Formula & System & Theory & Result \\
\hline
layered hexagonal Al0.75Sc0.25N alloyed with Zn and Hf (4.17% and 4.17% of the cation sublattice, respectively), flat layers imposed & stress-free, one quasi-random Al32Sc12Hf2Zn2N48 cell & r²SCAN+rVV10 & effective coordination number of Zn 4.5; mean bond length of Zn 2.098 Å; effective coordination number of N 4.5; mean bond length of N 2.007 Å \\
rock-salt Zn0.67Mg0.33O with 8.33% of the cations replaced by Na and 4.17% of the O atoms removed for charge neutrality & stress-free, one quasi-random Zn28Mg16Na4O46 cell & r²SCAN+rVV10 & effective coordination number of Zn 5.5; mean bond length of Zn 2.105 Å; effective coordination number of Mg 5.8; mean bond length of Mg 2.098 Å; effective coordination number of Na 5.7; mean bond length of Na 2.259 Å \\
wurtzite-type ZnO with cadmium substituted on 25% of the cation sites & (0001) film at 0% biaxial strain, one quasi-random Zn36Cd12O48 cell & r²SCAN+rVV10 & effective coordination number of Zn 4.0; mean bond length of Zn 1.973 Å; effective coordination number of Cd 4.0; mean bond length of Cd 2.177 Å; effective coordination number of O 3.8; mean bond length of O 2.004 Å \\
zinc blende Zn0.67Mg0.33O with Ga on 8.33% of the cation sites and compensating vacancies on 4.17% of the cation sites & stress-free, one quasi-random Zn26Mg16Ga4O48 cell & r²SCAN+rVV10 & effective coordination number of Zn 3.9; mean bond length of Zn 1.966 Å; effective coordination number of Mg 4.0; mean bond length of Mg 1.959 Å; effective coordination number of Ga 3.9; mean bond length of Ga 1.860 Å \\